* V7Cr intermetallic [#139]: PBEsol lowest optical phonon at the zone centre (negative if imaginary) 152.8 cm⁻¹
* CaBiO2Cl [#63]: PET-MAD-S 1.6 (machine-learned potential) lowest optical phonon at the zone centre (negative if imaginary) 64.16 cm⁻¹
* L21 MnCo2Ge, (001) plane strained biaxially by -4.5%: HSE06 lowest optical phonon at the zone centre (negative if imaginary) 211.8 cm⁻¹
* nickel selenide (NiSe2) [#164], (0001) plane strained biaxially by +2.4%: vdW-DF-cx lowest optical phonon at the zone centre (negative if imaginary) 116.2 cm⁻¹
* calcium zinc oxide (Ca3Zn5O8) [#156]: PBEsol lowest optical phonon at the zone centre (negative if imaginary) 23.43 cm⁻¹
* CdHgSTe [#8], applied [010]–[001] shear of +3.6%: PET-OMAD-S (machine-learned potential) lowest optical phonon at the zone centre (negative if imaginary) 18.98 cm⁻¹
* potassium silver oxide (KAgO2) [#15], (001) plane strained biaxially by +1.5%: r2SCAN lowest optical phonon at the zone centre (negative if imaginary) 95.15 cm⁻¹, mean electronic relative permittivity 3.703, long-wavelength refractive index (mean over directions) 1.924
* potassium rhodium oxide (KRhO2) [#160]: r2SCAN lowest optical phonon at the zone centre (negative if imaginary) 129.1 cm⁻¹
* VNiIrPt intermetallic [#47]: r2SCAN lowest optical phonon at the zone centre (negative if imaginary) 99.72 cm⁻¹
* Li2Ga2SeTe3 [#5]: SevenNet-l3i5 (machine-learned potential) lowest optical phonon at the zone centre (negative if imaginary) 49.98 cm⁻¹
* PdIn2SnBi intermetallic [#156]: PET-OMat-S (machine-learned potential) lowest optical phonon at the zone centre (negative if imaginary) 61.07 cm⁻¹
* MgAl2SnO6 [R3]: MACE-MPA-0 (machine-learned potential) lowest optical phonon at the zone centre (negative if imaginary) 204.9 cm⁻¹